{"formula": "rhombohedral GaAlO3", "sg": "No. 148", "case": "Hg_Ga, 1/8 substitution", "xc": "DFT (PBE)", "net spin magnetization integrated over the cell [Bohr magnetons]": 1, "maximum local spin moment [Bohr magnetons]": 0.136}
{"formula": "MgAg", "sg": "R-3m", "case": "(10-10) surface, 5.2 Å film", "xc": "PET-OMAD-S (machine-learned potential)", "γ_surf [J/m²]": 0.86}